At the r²SCAN level, CdNaAs (No. 62) shows a relative energy of the MgAgAs-type (half-Heusler) polymorph of 28 meV atom⁻¹.